Simulation summary

Mg<sub>5</sub>CdTe<sub>6</sub> [No. 157] was studied in G0W0+BSE, where its n at 589 nm including e–h interaction equals 2.724. Cu<sub>2</sub>ZnI<sub>4</sub> [No. 121] was studied in GFN1-xTB (tight binding), where its electron band mass equals 0.42 mₑ. FrLuS<sub>2</sub> [No. 194] was studied in DFT (PBEsol), where its low-frequency dielectric constant equals 13.3. MgCuIn [No. 107] was studied in rMS-RPBEl, where its density of electronic states g(E) within roughly 0.2 eV on either side of the Fermi level equals 0.279 states/eV per atom.